First-principles data

tetragonal Ti8PdSi2Sb4 [I-42m, no. 121]
functional: r2SCAN
states at the Fermi level per eV per atom of its element (Ti 3d): 1.24
states at the Fermi level per eV per atom of its element (Pd 4d): 0.26
states at the Fermi level per eV per atom of its element (Si 3p): 0.050
states at the Fermi level per eV per atom of its element (Sb 5s): 0.008
states at the Fermi level per eV per atom of its element (Sb 5p): 0.17